First-principles data

Task: estimate the PBE+D3(BJ) result for Zn2N [R-3m].
Answer: V/N 12.0 Å3/atom

Q: What does HSE06 hybrid DFT give for Au₂Cs₂Br₃Cl₃ [Fmm2]?
A: The computed minimum vertical band gap is 0.823 eV.